First-principles data

When interstitial Li at the intrinsic stacking fault on (111) in CdTe in F-43m (charge +1) is calculated with PBEsol on r²SCAN geometries (remark: not checked against measurements), the minimum segregation energy over sites in the planar fault, for the side of the polar fault on which the defect has the lower energy, negative if bound to the fault is 0.088 eV and the dopant segregation energy at the most favorable site near the fault, taken from the side of the polar fault with the lower dopant energy, negative values meaning segregation is favored is 0.005 eV.